amorphous SiO2 with 4.1 F per nm², etch step (*O)SiF3 + HF(g) + HF(g) → *OH + HF(g) + SiF4(g) (HF breaking the last Si-O back bond, with a second HF as the proton's relay; once the site has reacted with 2 HF), at the Si that starts bonded to F at 1.56, F at 1.57, F at 1.57 and O at 1.60 Å, whose 1.60 Å bond breaks, 1.45 nm² cell by r2SCAN+rVV10 (remark: one edge is a state of the slab's back; one patch of a glass that a learned potential made; one site of one small amorphous model; the surface is metastable, as it has a lower form) -> lowest unoccupied energy level of the slab relative to vacuum after the reaction step and removal of any gaseous product -1.99 eV